the Sr5Rh14B10 (1 1 1) surface (space group Fmmm) was studied in r²SCAN, where its E_surf equals 1.69 J/m^2.
the K4CdP2 (10-14) surface (space group R-3m) was studied in r²SCAN, where its E_surf equals 0.28 J/m^2.
the Ag2Ga2Te3S (3 0 -1) surface (space group C2) was studied in r²SCAN+rVV10, where its E_surf equals 0.46 J/m^2.
Within r²SCAN+rVV10, the ScTe2 (1 1 4) surface (space group Immm) is found to have an E_surf of 0.50 J/m^2.
the PtIn6Ga2O8 (3 3 1) surface (space group Fm-3m) was studied in r²SCAN, where its E_surf equals 0.84 J/m^2.
Within r²SCAN+rVV10, the SnSiO3 (1 1 -2) surface (space group P2/c) is found to have an E_surf of 0.78 J/m^2.
The (10-17) surface of Zr2Mo2C3 (space group R-3m) was studied in r²SCAN, where its E_surf equals 1.55 J/m^2.
Within r²SCAN, the Tc2Al (0 0 1) surface (space group I4/mmm) is found to have an E_surf of 2.80 J/m^2.
Within r²SCAN, the HfZr2Co9 (0001) surface (space group R-3m) is found to have an E_surf of 2.28 J/m^2.
the Ag3SbTe3 (2-1-13) surface (space group R-3) was studied in r²SCAN+rVV10, where its E_surf equals 0.36 J/m^2.
Within r²SCAN, the B4 zinc oxide (21-30) surface is found to have an E_surf of 1.17 J/m^2.
the NbW4 (10-10) surface (space group R-3m) was studied in r²SCAN, where its E_surf equals 3.55 J/m^2.
Within r²SCAN, the (021) surface of La3Re2O10 (space group C2/m) is found to have an E_surf of 0.87 J/m^2.
the NdCoAl4 (1 0 1) surface (space group Pmma) (ISPIN = 1) was studied in r²SCAN, where its E_surf equals 1.53 J/m^2.
The (110) surface of Cs4P2Se9 (space group C2/c) was studied in r²SCAN+rVV10, where its E_surf equals 0.27 J/m^2.
Within r²SCAN+rVV10, the InGe2Te3 (0 1 0) surface (space group Immm) is found to have an E_surf of 0.38 J/m^2.
Within r²SCAN, the K2Zn6O7 (1 1 0) surface (space group P4_2/mnm) is found to have an E_surf of 0.83 J/m^2.
The (10-10) surface of Ti6Si2B (space group P-62m) was studied in r²SCAN, where its E_surf equals 2.54 J/m^2.
the Pd21Ge8 (1 1 0) surface (space group I4_1/a) was studied in r²SCAN, where its E_surf equals 1.45 J/m^2.
the LaZn2PN4 (1 0 3) surface (space group I-42m) was studied in r²SCAN+rVV10, where its E_surf equals 1.95 J/m^2.
Within r²SCAN+rVV10, the antimony(III) telluride (1 0 -1) surface (space group C2/m) is found to have an E_surf of 0.22 J/m^2.
The (151) surface of La3Co2TlSn6 (space group Cmmm) was studied in r²SCAN+rVV10, where its E_surf equals 0.98 J/m^2.
the La2In3Sn3 (1 1 2) surface (space group Pmmm) was studied in r²SCAN, where its E_surf equals 0.60 J/m^2.
Within r²SCAN, the (11-20) surface of MgInGaO4 (space group R3m) is found to have an E_surf of 1.35 J/m^2.
Within r²SCAN, the CsCl-type ruthenium monosilicide (1 0 0) surface (space group Pm-3m) is found to have an E_surf of 1.89 J/m^2.
Within r²SCAN, the (110) surface of Ni6SiAs (space group Cmcm) (no spin) is found to have an E_surf of 1.74 J/m^2.
the HgC4F6 (1 -1 0) surface (space group P-1) was studied in r²SCAN+rVV10, where its E_surf equals 0.14 J/m^2.
the tricalcium tungstate (11-20) surface (space group R-3) was studied in r²SCAN+rVV10, where its E_surf equals 1.18 J/m^2.
the layered hexagonal MgMoN2 (10-13) surface was studied in r²SCAN, where its E_surf equals 2.78 J/m^2.
Within r²SCAN, the TiV2GaC2 (20-21) surface (space group P6_3/mmc) is found to have an E_surf of 2.23 J/m^2.
Within r²SCAN, the (110) surface of Mn3Zn11 (space group Cmmm) is found to have an E_surf of 1.38 J/m^2.
the NbMo4 (3 1 -1) surface (space group C2/m) was studied in r²SCAN, where its E_surf equals 3.30 J/m^2.